[PBEsol] ScPd2Ni (space group P4/mmm), spins ferromagnetic: magnetic moment per atom = 0.05 μ_B/atom
[SOGGA] LuY₂Fe₉ (space group No. 166): electronic DOS in a window of about ±0.4 eV centered on the Fermi energy = 1.038 states/eV per atom, spin polarization P close to the Fermi level = -10.82 %, largest local magnetic moment (spin contribution) = 1.895 μ_B
[PBEsol] Cd3Dy (space group I4/mmm), -1.2% uniaxial strain along [110]: cell parameter a = 5.016 Å, lattice constant c = 7.044 Å, ρ = 9.367 g/cc, mean NN distance = 3.064 Å, shortest Dy–neighbor distance in the first coordination shell = 3.064 Å, longest Dy–neighbour distance in the first coordination sphere = 3.064 Å
[r2SCAN] CrFeSi2 (space group Fm-3m): ΔHf = -0.02 eV per atom